Calculated properties

Q: What does DFT-r2SCAN give for a B dopant on a C site (next to 2 Nb and 4 Zr) in orthorhombic Zr3NbC4 (Cmmm) (doped with 4.17% boron)?
A: The unit-cell edge length a is 6.591 Å, the length of lattice vector b is 9.304 Å, the lattice constant c is 3.289 Å, the average distance from the dopant site to its 6 nearest neighbors is 2.357 Å and the per-atom volume change ΔV/V0 is 0.443 %.

Task: estimate the DFT-HSE06 result for tetragonal MnFe4Ni5 (P4/m).
Answer: calculated band gap 0.00 eV

Task: estimate the DFT-r2SCAN result for Rb4Al3InBi4H4 (P3m1).
Answer: ΔHf -0.36 eV atom⁻¹

Task: estimate the DFT-r2SCAN result for monoclinic InAsP2Se6 (P2_1).
Answer: ΔHf -0.17 eV atom⁻¹

Q: What does DFT-r2SCAN give for a film, in (001) orientation, of CaMgS2 (approximately 8 Å thick, indexed in the ordered unit cell, with Cu on the outermost Mg sites)?
A: The electronic density of states near the Fermi level (within about 0.2 eV) is 0.508 states/eV per atom.

Task: estimate the optB88-vdW result for the neutral Cl self-interstitial in monoclinic WCl4 (C2/m) (supercell size: 40 atoms).
Answer: M_tot per cell 0.934 μ_B and maximum local spin moment 0.281 μ_B

Q: What does DFT-PBEsol give for a film, in (110) orientation, of Zr5In3 (thickness ≈ 8 Å, indexed as {101} in the underlying tetragonal cell)?
A: The electron work function is 4.22 eV.

Task: estimate the DFT-PBEsol result for cubic MgRhSb (F-43m).
Answer: electronic density of states near the Fermi level (within about 0.4 eV) 0.583 states/eV per atom